Simulation summary

With r2SCAN meta-GGA, we obtain for an O atom (bonded to 1 In, 1 Ga and 2 Zn; 2.69 Å from the defect) at an O vacancy (charge +2; the missing O was bonded to 1 In and 2 Ga; nearest metals Ga at 2.2 Å, In at 2.6 Å, Ga at 3.0 Å, Zn at 3.4 Å and In at 3.5 Å) in a-InGaZnO (In:Ga:Zn = 1:3:2) (remark: such values missed their lab check; a learned potential made the glass; includes a lasting rearrangement of the glass) a ¹⁷O quadrupolar coupling constant C_Q of -3.16 MHz and an EFG asymmetry parameter η of 0.58.
With r2SCAN meta-GGA, we obtain for an O atom (bonded to 3 In and 1 Ga at 1.84 to 2.19 Å) in a-InGaZnO4 (cooling rate 3 K/ps) (defect-free, quenched sample 3) (remark: such values missed their lab check; a learned potential made the glass) a ¹⁷O quadrupolar coupling constant C_Q of 1.92 MHz and an EFG asymmetry parameter η of 0.67.
Calculations on an O atom (bonded to 1 In and 2 Ga; 2.29 Å from the defect) at an O vacancy (charge 0; the missing O was bonded to 1 In and 3 Ga; nearest metals In at 1.8 Å, Ga at 1.9 Å, Ga at 2.3 Å, Ga at 2.3 Å and Ga at 3.2 Å) in amorphous In-Ga mixed oxide with a molar In-to-Ga ratio of 1:2 with r2SCAN meta-GGA (remark: such values missed their lab check; a learned potential made the glass) yield a ¹⁷O quadrupolar coupling constant C_Q of -3.57 MHz and an EFG asymmetry parameter η of 0.81.
With LAK on r²SCAN geometries, we obtain for an O atom (bonded to 3 In and 1 Zn; 2.83 Å from the defect) at an O vacancy holding two H (charge 0; as two H on metals; the missing O was bonded to 2 In, 1 Ga and 1 Zn; nearest metals Zn at 1.9 Å, In at 2.2 Å, Ga at 2.3 Å, In at 2.6 Å and Zn at 3.1 Å) in a-InGaZnO (In:Ga:Zn = 2:1:2) (remark: such values missed their lab check; a learned potential made the glass; includes a lasting rearrangement of the glass) a ¹⁷O quadrupolar coupling constant C_Q of 2.95 MHz.